Simulation summary

ZnGa5Bi (P4/mmm)
functional: r²SCAN
nearest-neighbour spacing d(Ga–Ga): 2.85 Å
closest Zn–Ga contact distance: 2.85 Å
closest Ga–Bi contact distance: 3.08 Å

CsNpTeSe (R3m)
functional: r2SCAN+rVV10
closest Np–Se contact distance: 2.98 Å
closest Np–Te contact distance: 3.16 Å
closest Cs–Se contact distance: 3.70 Å

CuLa2CsSe3S (#63)
functional: r2SCAN+rVV10
closest Cu–S contact distance: 2.43 Å
closest Cu–Se contact distance: 2.46 Å
closest La–S contact distance: 2.81 Å
closest La–Se contact distance: 2.96 Å
closest Cs–S contact distance: 3.47 Å

FeAgCsCl6 (#5)
functional: r2SCAN+U+rVV10
closest Fe–Cl contact distance: 2.30 Å
closest Ag–Cl contact distance: 2.45 Å
closest Cs–Cl contact distance: 3.40 Å

Ga3CoZr3 (#12)
functional: r²SCAN
closest Co–Ga contact distance: 2.35 Å
nearest-neighbour spacing d(Ga–Ga): 2.51 Å
closest Zr–Co contact distance: 2.76 Å
closest Zr–Ga contact distance: 2.78 Å

In2TlRb3O6 (#12)
functional: r²SCAN
closest In–O contact distance: 2.24 Å
closest Tl–O contact distance: 2.32 Å
closest Rb–O contact distance: 2.80 Å

PaMnCo2O6 (#1)
functional: r2SCAN+U
closest Mn–O contact distance: 1.93 Å
closest Co–O contact distance: 1.98 Å
closest Pa–O contact distance: 2.11 Å

Pu2LiNa3Se6 (#12)
functional: r2SCAN+rVV10
closest Pu–Se contact distance: 2.81 Å
closest Li–Se contact distance: 2.88 Å
closest Na–Se contact distance: 2.95 Å

AuCeKTe3 (#11)
functional: r2SCAN+rVV10
closest Au–Te contact distance: 2.77 Å
closest Ce–Te contact distance: 3.05 Å
closest K–Te contact distance: 3.49 Å

alpha-cobalt pyrophosphate
functional: r2SCAN+U
closest P–O contact distance: 1.50 Å
closest Co–O contact distance: 1.98 Å

Co6ZrGe6 (#71)
functional: r²SCAN
closest Co–Ge contact distance: 2.38 Å
nearest-neighbour spacing d(Ge–Ge): 2.44 Å
closest Zr–Ge contact distance: 2.62 Å

AlMnTlF6 (#149)
functional: r2SCAN+U
closest Al–F contact distance: 1.82 Å
closest Mn–F contact distance: 2.12 Å
closest Tl–F contact distance: 2.80 Å

AlS2H (#36)
functional: r2SCAN+rVV10
closest H–S contact distance: 1.35 Å
closest Al–S contact distance: 2.40 Å

DyPtAl (Pnma)
functional: r²SCAN
closest Pt–Al contact distance: 2.58 Å
closest Dy–Pt contact distance: 2.84 Å

Li4CuPu3Se8 (C2/m)
functional: r²SCAN
closest Cu–Se contact distance: 2.55 Å
closest Li–Se contact distance: 2.63 Å
closest Pu–Se contact distance: 2.85 Å

Mg4RbAsP2 (#123)
functional: r2SCAN+rVV10
closest Mg–P contact distance: 2.52 Å
closest Mg–As contact distance: 2.76 Å
closest Rb–P contact distance: 3.80 Å